Simulation summary

Formula & Space group & Case & Theory & Remark & Result \\
\hline
ZnCdTe2 & P4/mmm & - & DFT-PBE & - & average volume per atom 26.6 A^3/atom \\
TaRuCoAl & P4mm & -0.75% biaxial strain in the (001) plane & PET-OMAD-S (machine-learned potential) & without LO-TO splitting & highest Γ-point phonon frequency 379 cm-1 \\
zinc metasilicate (ZnSiO$_3$) & No. 155 & uniaxially strained by +4.5% along [11$\bar{2}$0] & MACE-MPA-0 (machine-learned potential) & - & total energy per atom referenced to zero strain 9.167 meV per atom; uniaxial stress (tension positive) 7.104 GPa \\
Co2RuPtSi8 & Pmm2 & - & DFT-PBE & - & average volume per atom 14.2 A^3/atom \\